Simulation summary

Compound, Space group, Functional, Result, observed
double perovskite Ba2MnMoO6, -, r2SCAN+U, D_calc 6.28 g/cm³; energy above the convex hull of competing phases -37 meV/atom, -
BaO6Te2, "Cmcm, No. 63", DFT-PBEsol, D_calc 6.15 g/cm³; energy above the convex hull of competing phases -5 meV/atom, -
Ag2GeS2Te, "Cmc21, No. 36", r2SCAN+rVV10, D_calc 5.36 g/cm³; E_coh 3.37 eV atom⁻¹, -
GaF3, R-3c, DFT-r2SCAN, D_calc 4.56 g/cm³; E_coh 4.27 eV atom⁻¹, "density = 4.47 g/cm³ (rhombohedral), cohesive energy = 4.35 eV per atom (heats of formation)"
GePPt5, "P4/mmm, No. 123", DFT-r2SCAN, D_calc 16.72 g/cm³; energy above the convex hull of competing phases 104 meV/atom; E_coh 5.40 eV atom⁻¹; DOS at EF 0.39 per eV per atom, -
ordered BSe0.9375S0.0625, "Cm, No. 8", r2SCAN+D4, D_calc 4.46 g/cm³; energy above the convex hull of competing phases 14 meV/atom, -
ordered Ta0.5Nb0.5C, "P63/mmc, No. 194", DFT-r2SCAN, D_calc 11.09 g/cm³; E_coh 8.09 eV atom⁻¹; DOS at EF 0.174 per eV per atom, -
In2MgN4Sn, "I-42m, No. 121", DFT-r2SCAN, D_calc 6.03 g/cm³; energy above the convex hull of competing phases 19 meV/atom; E_coh 3.89 eV atom⁻¹, -
CuRhS4Sn, "P4122, No. 91", r2SCAN+rVV10, D_calc 5.32 g/cm³; energy above the convex hull of competing phases -86 meV/atom; E_coh 4.30 eV atom⁻¹, -
As4CdGa4Se, "R3m, No. 160", r2SCAN+rVV10, D_calc 5.44 g/cm³; energy above the convex hull of competing phases 23 meV/atom; E_coh 3.31 eV atom⁻¹, -
CaNiSi, "Pnma, No. 62", DFT-r2SCAN, D_calc 4.15 g/cm³; energy above the convex hull of competing phases 84 meV/atom; E_coh 4.31 eV atom⁻¹; DOS at EF 0.58 per eV per atom, -
YbNi5, P6/mmm, DFT-r2SCAN, D_calc 9.83 g/cm³; energy above the convex hull of competing phases -10 meV/atom; E_coh 4.42 eV atom⁻¹; DOS at EF 1.52 per eV per atom, "density = 9.65 g/cm³ (CaCu5 type, X-ray density from lattice constants)"
GeSiTe3, "P-1, No. 2", r2SCAN+rVV10, D_calc 4.59 g/cm³; energy above the convex hull of competing phases 45 meV/atom; E_coh 3.31 eV atom⁻¹, -
magnesium thiochromite, "Fd-3m, No. 227", DFT-r2SCAN, D_calc 3.23 g/cm³; energy above the convex hull of competing phases -23 meV/atom; E_coh 4.18 eV atom⁻¹, -
KDyO2, R-3m, optB86b-vdW, D_calc 6.09 g/cm³; energy above the convex hull of competing phases -162 meV/atom, "density = 5.95 g/cm³ (α-NaFeO2 type, powder, directly measured, not X-ray density)"
Al3PtZr2, "P63/mmc, No. 194", DFT-r2SCAN, D_calc 7.38 g/cm³; energy above the convex hull of competing phases -20 meV/atom; E_coh 5.53 eV atom⁻¹; DOS at EF 0.56 per eV per atom, -